DFT results

Compound, Space group, Method, Result
ordered ScIn0.5Al0.5, "Cmmm, No. 65", r2SCAN, CIELAB lightness 75; a* (CIELAB colour) 1; b* (CIELAB color) 0.00; C*_ab 1
BaCu2Al3, P6/mmm, r2SCAN, ΔH_f -0.2 eV atom⁻¹
CaV4O4(PO4)4, P-1, HSE06, calculated minimum direct band gap 1.67 eV
Mg14NiMnO16, P4/mmm, HSE06, calculated bandgap energy 3.9 eV
Co5Al2GeB2, P4/mbm, r2SCAN, ρλ product along the least favorable axis 36.5 ×10⁻¹⁶ Ω m²; spin polarization of the current 21 %
K4Pb9, P21/m, r2SCAN, hull distance 0.0 meV/atom; E_coh per atom 2.48 eV atom⁻¹; ρ 6.54 g/cm³; ΔE_f with SOC -0.309 eV atom⁻¹
Al4 Ni2 Sc5, "Pbam, No. 55", r2SCAN, Sc–Ni nearest-neighbor distance 2.56 angstrom; Ni–Al nearest-neighbor distance 2.65 angstrom; Sc–Al nearest-neighbor distance 2.90 angstrom
RbNaLiP, R3m, r2SCAN+rVV10, hull distance 58 meV/atom; E_coh per atom 2.26 eV atom⁻¹; ρ 2.16 g/cm³
Bi1 In3 Se6, "P2_1/m, No. 11", r2SCAN+rVV10, shear elastic modulus 17.1 GPa; Young's modulus 43.6 GPa; ν 0.28; ρ 6.38 g/cm³; bulk modulus of elasticity 27.9 GPa; universal anisotropy index A^U 1.5
TaBr2Cl2, Immm, r2SCAN+rVV10, number of electrons in occupied 5d states per Ta atom 3.6; number of electrons in occupied 4p states per Br atom 5.2; VBM-referenced center of mass of the occupied Br 4p partial DOS -3.15 eV; number of electrons in occupied 3p states per Cl atom 5.3; VBM-referenced center of mass of the occupied Cl 3p partial DOS -3.04 eV
Br6 Pa1 Sn1, "C2/m, No. 12", r2SCAN+rVV10, electron mass 10° off the a-axis 2.5 m_e; effective mass of electrons at an angle of 10° to the normal of the ab plane 28 m_e
Ac3 Cs4 Nd1 S8, "R-3m, No. 166", r2SCAN+rVV10, number of electrons in occupied 5p states per Cs atom 5.9; VBM-referenced center of mass of the occupied Cs 5p partial DOS -7.49 eV; number of electrons in occupied 5d states per Nd atom 1.7; number of electrons in occupied 6d states per Ac atom 1.7; number of electrons in occupied 5f states per Ac atom 0.5; VBM-referenced center of mass of the occupied Ac 5f partial DOS -1.87 eV
ZnGa2Te3S, P1, r2SCAN+rVV10, electric field gradient V_zz at Zn 1.19 ×10²¹ V/m²; EFG asymmetry parameter η at the Zn site 0.99; abs(C_Q) for Zn 3.52 MHz; highest zero-field quadrupole resonance frequency of the Zn nuclei 0.933 MHz; electric field gradient V_zz at S -10.1 ×10²¹ V/m²; EFG asymmetry parameter η at the S site 0.48
CsRu2O8, R-3m, r2SCAN, magnetization M 0.1 μB per atom
Ti2Ge, I4/mcm, r2SCAN, shear elastic modulus 99.8 GPa; Young's modulus 242 GPa; ν 0.21; ρ 5.77 g/cm³; bulk modulus of elasticity 139 GPa; universal anisotropy index A^U 0.14
Ca2 O9 Rb2 Si3, "Pc, No. 7", r2SCAN, K/μ 2.10; speed of sound (longitudinal) 5.84 km s⁻¹; shear wave velocity 3.15 km s⁻¹; Debye sound velocity v_D 3.52 km s⁻¹; θ_Debye 414 K; κ_min 1.1 W/mK